First-principles data

rhombohedral MgSn(BO₃)₂ (No. 148), B-site Be (Be_B), in the growth regime where the defect forms most readily by r²SCAN with HSE06 band edges -> formation energy E_f of the defect with charge +3 for a Fermi level at the top of the valence band 1.17 eV, formation energy E_f of the defect with charge +2 for a Fermi level at the top of the valence band 1.07 eV, formation energy E_f of the defect with charge 0 for a Fermi level at the top of the valence band 2.12 eV, formation energy E_f of the defect with charge -1 for a Fermi level at the top of the valence band 4.12 eV
luzonite (Cu₃AsS₄), As-on-Cu antisite defect (As_Cu), 2a site (0, 0, 0), most favorable growth conditions for the defect by r²SCAN with HSE06 band edges (remark: further charges may be stable) -> formation energy E_f of the defect with charge 0 for a Fermi level at the top of the valence band 2.30 eV
monoclinic ordered Ga₀.₇₅Al₀.₂₅N (No. 8), Al-on-Ga antisite defect (Al_Ga), 2a site (0, 0, 0), most favorable growth conditions for the defect by r²SCAN with HSE06 band edges -> formation energy E_f of the defect with charge 0 for a Fermi level at the top of the valence band -0.07 eV
trigonal ordered Ge₀.₅Si₀.₅O₂ (No. 152), Ge-site vanadium, in the growth regime where the defect forms most readily by r²SCAN with HSE06 band edges -> formation energy E_f of the defect with charge +1 for a Fermi level at the top of the valence band -2.77 eV, formation energy E_f of the defect with charge 0 for a Fermi level at the top of the valence band 0.67 eV, formation energy E_f of the defect with charge -1 for a Fermi level at the top of the valence band 5.74 eV
α-tin(II) sulfide, Sn vacancy (V_Sn), in the growth regime where the defect forms most readily by r²SCAN+rVV10 with HSE06 band edges (remark: further charges may be stable) -> formation energy E_f of the defect with charge -2 for a Fermi level at the top of the valence band 1.85 eV
AgZn2InTe4 (I-42m), Zn vacancy, in the growth that favours it most by r²SCAN+rVV10 with HSE06 band edges -> formation energy E_f of the defect with charge +2 for a Fermi level at the top of the valence band 2.38 eV, formation energy E_f of the defect with charge +1 for a Fermi level at the top of the valence band 2.15 eV, formation energy E_f of the defect with charge 0 for a Fermi level at the top of the valence band 1.61 eV, formation energy E_f of the defect with charge -1 for a Fermi level at the top of the valence band 1.73 eV, formation energy E_f of the defect with charge -2 for a Fermi level at the top of the valence band 2.01 eV
orthorhombic AuAsS (No. 29), S-site N (N_S), in the growth regime where the defect forms most readily by r²SCAN+rVV10 with HSE06 band edges -> formation energy E_f of the defect with charge 0 for a Fermi level at the top of the valence band 3.20 eV, formation energy E_f of the defect with charge -1 for a Fermi level at the top of the valence band 3.51 eV
Hf7ZrO16 (P-1), interstitial O, in the growth that favours it most by r²SCAN with HSE06 band edges -> formation energy E_f of the defect with charge +2 for a Fermi level at the top of the valence band 1.33 eV, formation energy E_f of the defect with charge +1 for a Fermi level at the top of the valence band 1.85 eV, formation energy E_f of the defect with charge 0 for a Fermi level at the top of the valence band 2.85 eV, formation energy E_f of the defect with charge -1 for a Fermi level at the top of the valence band 5.39 eV, formation energy E_f of the defect with charge -2 for a Fermi level at the top of the valence band 7.38 eV
rutile magnesium fluoride (No. 136), Mg-site Sc (Sc_Mg), in the growth regime where the defect forms most readily by r²SCAN with HSE06 band edges -> formation energy E_f of the defect with charge +1 for a Fermi level at the top of the valence band -6.56 eV, formation energy E_f of the defect with charge 0 for a Fermi level at the top of the valence band 1.16 eV
Tb3CuSiSe7 (P63), Cu on Tb's site, in the growth that favours it most by r²SCAN with HSE06 band edges (remark: further charges may be stable) -> formation energy E_f of the defect with charge -1 for a Fermi level at the top of the valence band 2.12 eV, formation energy E_f of the defect with charge -2 for a Fermi level at the top of the valence band 3.16 eV
orthorhombic ordered Ga₀.₂Al₀.₈Sb (No. 44), H interstitial (Hᵢ), in the growth regime where the defect forms most readily by r²SCAN+rVV10 with HSE06 band edges -> formation energy E_f of the defect with charge +1 for a Fermi level at the top of the valence band 1.39 eV, formation energy E_f of the defect with charge 0 for a Fermi level at the top of the valence band 2.32 eV, formation energy E_f of the defect with charge -1 for a Fermi level at the top of the valence band 2.49 eV
InSiTe3 (C2/m), O on Te's site, site 8j at 0.24 0.17 0.74, in the growth that favours it most by r²SCAN+rVV10 with HSE06 band edges -> formation energy E_f of the defect with charge +2 for a Fermi level at the top of the valence band 1.28 eV, formation energy E_f of the defect with charge 0 for a Fermi level at the top of the valence band 2.23 eV